Computed values

MnLiF₄ (C2/c, No. 15)
functional: r2SCAN+U+rVV10
crystal density: 3.61 g/cc

Co2TiSi (Fm-3m)
functional: HSE
theoretical bandgap energy: 0.0 eV

tetragonal ZrOS (P4/nmm)
functional: HSE
theoretical bandgap energy: 1.7 eV

ZnCdSr (P6̄m2, No. 187)
functional: r²SCAN
crystal density: 5.35 g/cc
energy relative to the most stable decomposition products: 31 meV atom⁻¹
E_coh: 1.73 eV per atom
total density of states (TDOS) at E_F: 0.70 per eV per atom

AlAgLa₂ (Fm3̄m, No. 225)
functional: GGA-PBE
theoretical bandgap energy: 0.0 eV

Mn₁₂MgLu₁₀C₁₈ (I4̄3m, No. 217)
functional: r²SCAN
magnetization M: 0.0 Bohr magnetons per atom

Ni₃Cs₂Se₄ (Fmmm, No. 69)
functional: r²SCAN
volume per atom: 27 Å³ per atom

PtBa₂N₂ (I4/mmm, No. 139)
functional: r²SCAN
crystal density: 7.35 g/cc
energy relative to the most stable decomposition products: 76 meV atom⁻¹
E_coh: 4.55 eV per atom

RuCoY₃Si₃ (Cmc2₁, No. 36)
functional: r²SCAN
crystal density: 5.65 g/cc
energy relative to the most stable decomposition products: 33 meV atom⁻¹
E_coh: 5.48 eV per atom
total density of states (TDOS) at E_F: 0.39 per eV per atom

In₄Sr (C2/m, No. 12)
functional: r²SCAN
crystal density: 6.23 g/cc
energy relative to the most stable decomposition products: -14 meV atom⁻¹
E_coh: 2.69 eV per atom
total density of states (TDOS) at E_F: 0.18 per eV per atom

AuYRa₂O₆ (Fm3̄m, No. 225)
functional: r²SCAN
crystal density: 9.08 g/cc
energy relative to the most stable decomposition products: -24 meV atom⁻¹
E_coh: 5.00 eV per atom

NbFe3Al6 (P4mm)
functional: r²SCAN
formation enthalpy: -0.2 eV per atom

WZnTe₂Cl₂ (P3m1, No. 156)
functional: HSE
theoretical minimum direct band gap: 1.45 eV

La₂SeS₂ (Pnma, No. 62)
functional: GGA-PBE
volume per atom: 26 Å³ per atom

MnSr₄O₅ (Pmn2₁, No. 31)
functional: r²SCAN
volume per atom: 16 Å³ per atom

CrCaF₄ (Fddd, No. 70)
functional: r2SCAN+U
magnetization M: 0.7 Bohr magnetons per atom